crystal & system & method & remark & result \\
\hline
cyclo-C(CHCH3)CCHCHCH adsorbed on the Ni/Si-terminated NiSi(111) surface & - & rev-vdW-DF2 & - & net Bader charge on the adsorbate -1.85 e; work function change on adsorption (one adsorbate per 1.16 nm²) -0.56 eV; highest harmonic wavenumber of the adsorbate 3123 cm-1 \\
AlMeCl2 adsorbed on bare C54-TiSi2(001) & intact molecule, surface coverage 0.64 nm^-2 & r²SCAN+rVV10 & the thin slab distorts; the surface is metastable, as it has a lower form; at best metastable, as a reacted form is lower in r2SCAN+rVV10 & net Bader charge on the adsorbate -0.08 e; work function change on adsorption 0.21 eV \\
TiH(NH2)Cl adsorbed on N/Ti-terminated TiN(100) & - & rev-vdW-DF2 & - & net Bader charge on the adsorbate -0.25 e; work function change on adsorption (one adsorbate per 1.07 nm²) 0.17 eV; highest harmonic wavenumber of the adsorbate 3432 cm-1 \\
SiH(NMe2)3 adsorbed on β-Si3N4(0001) with 6.0 OH and 6.0 NH per nm² & intact molecule, surface coverage 0.67 nm^-2 & r²SCAN+rVV10 & the surface is metastable, as it has a lower form & net Bader charge on the adsorbate 0.12 e; vacuum level shift on adsorption -0.71 eV \\